Simulation summary

BiPd<sub>2</sub>La<sub>2</sub> (P4/mbm, #127) | r²SCAN+rVV10 | interband ε2 (3 eV) 15 | interband ε2 (5 eV) 7.5